Calculated properties

With r2SCAN meta-GGA, we obtain for AcNa$_{2}$NpO$_{6}$ (P2$_{1}$/c) a Bader volume averaged over Na sites of 8.7 Å^3, a Bader volume averaged over Ac sites of 22.6 Å^3, a Bader volume averaged over Np sites of 13.2 Å^3 and a Bader volume averaged over O sites of 16.2 Å^3.
Calculations on Ca2Ag5F12 (P-1) with r2SCAN meta-GGA yield a N$_{V}$ (300 K) of 3.3e+20 per cm³, a spacing between the uppermost valence band and the next one of like spin of 0.01 eV and an energy separation between the spin-up and spin-down valence-band maxima of 0.17 eV.
Calculations on CsGdMnTe$_{3}$ (Cmcm) with r²SCAN+rVV10 yield a volume of 37 Å³ per atom.
With r2SCAN meta-GGA, we obtain for Au$_{2}$Ba$_{8}$GaRh (Cmmm) a computed E$_{g}$^SOC of 0.00 eV.
With r2SCAN meta-GGA, we obtain for RbAlF4 (Pmmn) a formation energy from the elements of -3.7 eV atom⁻¹.
Calculations on MgZr$_{2}$ (R-3m) with r2SCAN meta-GGA yield a mean Bader charge on magnesium atoms of 1.00 e and a mean Bader charge on zirconium atoms of -0.50 e.
With r2SCAN meta-GGA, we obtain for AgHf$_{4}$S$_{8}$ (F-43m) an incompressibility of 65 GPa.
With r²SCAN+rVV10, we obtain for K$_{2}$PaS$_{4}$Tl (P2/m) an E$_{hull}$ of 18 meV/atom, a cohesive energy E$_{c}$ of 4.42 eV atom⁻¹, a density of 4.71 g/cm3 and a formation energy with SOC of -1.485 eV atom⁻¹.